Calculated properties

Calculations on MoPAs (010) [Cmc21, #36] (5.7 Å film) with DFT-LDA (remark: doubtful: it includes the strain energy of another functional's geometry) yield a surface energy of 1.3 J/m².

With MEAM (force field), we obtain for CuCo8 (001) [I4/mmm, #139] (5.2 Å film) a surface energy of 2.2 J/m².